First-principles data

| Formula | Case | Functional | Remark | net Bader charge on the Y atom [e] | net Bader charge of all ligands [e] | Distance the Y atom is displaced outwards [Å] | Shortest bond distance from the Y atom to the surface [Å] | CN of Y to the surface (remaining bonds, excluding ligands) |
|---|---|---|---|---|---|---|---|---|
| bare bixbyite Y2O3(111) | top Y atom (originally bonded to 5 O) carrying 1 CF3COO (the surface has 1 H on its O atoms), 1.94 nm² cell | r2SCAN+rVV10 | a state may be metastable | 2.23 | -0.89 | 0.08 | 2.19 | 5 |